compound, symmetry, method, E_coh (DMC) [eV per atom]
trigonal As3 B4 S4, P-3, diffusion Monte Carlo on cohesion (with LDA's fixed nodes), 4.38
tetragonal lithium selenogallate, P-4m2, diffusion Monte Carlo on cohesion (with LDA's fixed nodes), 3.51
orthorhombic Cd1 Se2 Sn1, Pnma, diffusion Monte Carlo on cohesion (with LDA's fixed nodes), 2.93
trigonal Ca6 O9 Y2, P-3m1, diffusion Monte Carlo on cohesion (with LDA's fixed nodes), 5.96